Formula; Symmetry; System; Method; Remark; Result
K2TiO3; Cmcm; Tm on K's site; r²SCAN with HSE06 band edges; further charges may be stable; "zero-phonon energy for hole capture at a centre of charge +1 4.36 eV; relaxation energy E_rel (hole capture, initial charge +1) 0.99 eV; mean phonon energy ħω for hole capture at q = +1 55 meV; classical barrier height Eb for nonradiative h⁺ capture at q = +1 2.88 eV; peak photon energy emitted if hole capture by the +1 charge state is radiative 3.37 eV; full width at half maximum of the emission band at 300 K for hole capture at charge +1 0.62 eV"
V5SiC2; I4/mcm, No. 140; (001) face, outermost layer half a plane of Si, subsurface 2 V; r2SCAN; -; Si surface-atom displacement along the outward normal, referenced to the slab center 0.00 Å